First-principles data

r2SCAN+rVV10 predicts that a gain peak (mostly the O-H stretch of weakly hydrogen-bonded OH bonded to Si; the lower in wavenumber of 2 such) in the infrared difference spectrum (after less before, reacting groups only, field normal to the surface, 20 cm-1 line width) of the step In-O-H* + HfCl4 → In-O-HfCl3* + HCl (earlier: InMe3 binds at O-H and loses Me as CH4, then H2O replaces the grafted group's Me with OH, releasing CH4 (twice)) on α-cristobalite SiO2(101) surface with 4.9 single silanol groups per nm² (1.6 nm² supercell) (remark: not checked against measurements; the product may have lower forms) has a gain in integrated IR intensity per cell, taken as that of one line of matching height of 84 km/mol.